Calculated properties

Crystal	Theory	Remark	Specific resistance [fΩ m²]	Mean electron reflection probability [%]	Landauer conductance per area [×10¹⁵ S/m²]
the Σ31 (51-60) twin boundary in WC-type TaN	r2SCAN + Landauer transport	this method missed its lab check on pure metals' clean boundaries; a lower structure may exist; sensitive to the cell, as the crystal has few channels; may not be converged	230	88.9	0.003860
(10-15) twin boundary in WC-type WC	PBEsol+SOC + Landauer transport	the same calculation in r2SCAN missed its lab check on pure metals' clean boundaries; a lower structure may exist	13.2	75.9	0.05744